Calculated properties

ZrTiSe4 (P-4m2), at 2 GPa
functional: RPBE
remark: doubtful
DOS near E_F (about ±0.2 eV): 0.096 states/eV per atom

TiV₂NbO₈ (Cmm2), -3% [001] uniaxial strain, lateral dimensions fixed
functional: PET-OMat-S (machine-learned potential)
strain energy per atom: 11.37 meV/atom
tension-positive uniaxial stress: -11.39 GPa

CoNiSn₂ (Pnnm)
functional: PET-OMat-S (machine-learned potential)
ΔE_f: -0.1 eV/atom

Mg₂Cd₂Se₃Te (P3m1)
functional: PBE+D3(BJ)
theoretical band-gap energy: 0.9 eV

In₂TeS (R3̄m)
functional: r2SCAN
theoretical band-gap energy: 0.0 eV

HfSn₂S₅Se, atomically thin sheet, in-plane strain: -1.5%, biaxial
functional: r2SCAN
remark: doubtful
EA: 5.5 eV

Ge₂S₃Se (P3m1)
functional: PBE+D3(BJ)
ΔE_f: -0.3 eV/atom

CsKFe₄As₄ (Cmmm), [100] axis strained uniaxially by -0.75%
functional: PBE
volume: 21 Å³/atom

TaW (Cmmm), [010] axis strained uniaxially by +1%
functional: PBE
volume: 17 Å³/atom

Ni4AlGe (Pmc21)
functional: PBE
ΔE_f: -0.4 eV/atom

PbZrO3 (Pnma)
functional: HSE06@PBE
theoretical direct band gap: 3.788 eV

LuCo2GeSi (I4mm)
functional: MACE-MPA-0 (machine-learned potential)
volume: 15 Å³/atom

chalcopyrite CuGaTe₂ (I4̄2d), under biaxial strain of -1.6% in the (001) plane
functional: PET-OMAD-S (machine-learned potential)
volume: 27 Å³/atom

wurtzite ZnO (P63mc), +1.5% shear strain between [11-20] and [0001]
functional: LDA
mean nearest-neighbor separation: 1.950 angstrom
d_min(Zn–first shell): 1.950 angstrom
maximum distance from Zn to its first-shell neighbors: 1.956 angstrom

Pb3In2S6 (P3m1)
functional: rev-vdW-DF2
volume: 29 Å³/atom

columbite TiO₂, under biaxial strain of -0.5% in the (001) plane
functional: PBEsol
strain energy per atom: 0.705 meV/atom
average in-plane stress (tensile positive): -1.856 GPa

GaAl2As2Bi (P3m1)
functional: r2SCAN
elastic modulus C33: 128.3 GPa
elastic modulus C44: 31.32 GPa
Poisson's ratio (Voigt–Reuss–Hill average): 0.255
longitudinal sound speed in the polycrystalline material: 4.559 km/s
polycrystalline shear wave velocity: 2.615 km/s
elastic-constant Debye temperature T_D: 292.9 K

HfTi₃O₈ (C222), [100] axis strained uniaxially by +0.75%
functional: PBEsol
electron band mass: 0.65 mₑ

FeCo₄Ni₃ (P3m1)
functional: MEAM (force field)
G_H: 87.39 GPa
VRH-averaged elastic modulus E: 229.9 GPa
elastic modulus C11: 326.5 GPa
elastic modulus C12: 150.1 GPa
elastic modulus C13: 137.6 GPa
elastic modulus C33: 365.6 GPa

TiMoAl₆ (C2/m)
functional: EAM (force field)
remark: doubtful: it relaxed to a cell whose proportions differ from the given one's by over 8%
B_0: 51 GPa

zincblende SiC, [110] axis strained uniaxially by +2%
functional: PBEsol
harmonic mean of the directional hole effective masses: 0.491 mₑ
strain energy per atom: 5.637 meV/atom
tension-positive uniaxial stress: 8.659 GPa
experiment: unstrained SiC (3C, F-43m): hole mass = 0.45 m_e

KAlSTe (Pmm2)
functional: r2SCAN
volume: 32 Å³/atom

CdHgIn2Al2O8 (Pm), -2.4% biaxial strain in the (001) plane, other dimensions held
functional: PBE
mean nearest-neighbor separation: 1.994 angstrom
d_min(In–first shell): 2.147 angstrom
maximum distance from In to its first-shell neighbors: 2.214 angstrom

Al₂SbBi (R3m)
functional: PBEsol
volume: 30 Å³/atom